At the DFT-r2SCAN level, Ce5Ga3 [#140] shows a nearest-neighbour spacing d(Ce–Ce) of 2.90 Å, a nearest-neighbour spacing d(Ga–Ga) of 2.90 Å and a minimum Ce–Ga interatomic distance of 3.07 Å. At the DFT-r2SCAN level, Bi2F8Zn [#12] shows a hole effective mass along the b axis of 1.5 m_e, a hole eff. mass (9° from c) of 1.5 m_e and an effective mass of holes at 9° to the bc-plane normal of 2.4 m_e. According to DFT-r2SCAN, CaGe2Ir [#63] has a reflectance at a wavelength of 450 nm of 41 %, a reflectance at a wavelength of 550 nm of 45 %, a reflectance at a wavelength of 633 nm of 44 % and a reflectance at a wavelength of 650 nm of 44 %. According to r2SCAN+rVV10 shifted to the HSE06 gap, C14H12F2N2O3 [#2] has an energy at which direct absorption first reaches 1 per micrometre of 4.16 eV, a computed E_onset − Eg of 0.02 eV, an energy at which direct absorption first reaches 10 per micrometre of 4.16 eV, a direct absorption coefficient at 589 nm of 0.00 per μm and an ideal PCE at 0.5 μm absorber thickness (direct transitions only) of 0.0 %. According to DFT-r2SCAN, BaO2 [P21/c] has a me* of 4.30 m_e. According to DFT-r2SCAN, MgAg4Zn5 [P4/mmm] has a reflectance at a wavelength of 450 nm of 71 %, a reflectance at a wavelength of 550 nm of 72 %, a reflectance at a wavelength of 633 nm of 75 % and a reflectance at a wavelength of 650 nm of 75 %. According to DFT-r2SCAN, ScRhIn [Pnma] has an imaginary dielectric function ε2 (interband only) at 0.5 eV of 56, an imaginary dielectric function ε2 (interband only) at 0.75 eV of 45, an imaginary dielectric function ε2 (interband only) at 1 eV of 34, an imaginary dielectric function ε2 (interband only) at 1.25 eV of 27, an imaginary dielectric function ε2 (interband only) at 1.5 eV of 24 and an imaginary dielectric function ε2 (interband only) at 2 eV of 23. According to DFT-r2SCAN, K2CeUN4 [P2/m] has an electron effective mass at 8° from the normal to the ab plane of 4.7 m_e, an electron effective mass along b of 5.1 m_e and an electron mass 8° off the a-axis of 6.6 m_e. According to DFT-r2SCAN, RaCoAm2S5 [I4/mcm] has an occupation n_3d per Co atom of 7.4, a DOS-weighted average of E − EF over occupied Co 3d states of -2.75 eV, an occupation n_6d per Am atom of 2.0, an occupation n_5f per Am atom of 6.4, a DOS-weighted average of E − EF over occupied Am 5f states of -0.80 eV and an occupation n_3p per S atom of 4.8. According to DFT-r2SCAN, CeNi2As2 [I4/mmm] has a DOS-weighted average of E − EF over occupied As 4s states of -12.11 eV, an occupation n_4p per As atom of 3.6 and a DOS-weighted average of E − EF over occupied As 4p states of -4.47 eV. According to r2SCAN shifted to the HSE06 gap, Ba2CuP3Zn2 [#194] has a computed E_onset − Eg of 1.31 eV, an energy at which direct absorption first reaches 10 per micrometre of 2.19 eV, a direct absorption coefficient at 589 nm of 7.8 per μm and an ideal PCE at 0.5 μm absorber thickness (direct transitions only) of 6.0 %. According to r2SCAN+U, RbNp(PO4)2 [C2/m] has an occupation n_4p per Rb atom of 6.0, a VBM-referenced center of mass of the occupied Rb 4p partial DOS of -7.87 eV, an occupation n_6d per Np atom of 1.5, a VBM-referenced center of mass of the occupied Np 6d partial DOS of -4.32 eV, an occupation n_5f per Np atom of 3.5 and a VBM-referenced center of mass of the occupied Np 5f partial DOS of -1.30 eV.